Computed values

With B3LYP-D4/C-PCM with no outer waters, we obtain for [SiO(C₆H₅O)(OH)₂]- in aqueous media (tetrahedral, singlet, ligand bound by 1 phenolic O; ligand, in any protonation state: phenolate) a Si–phenolic O bond length of 1.691 Å, a length of the terminal Si–oxo bond of 1.563 Å and a r(Si-OH) of 1.665 Å.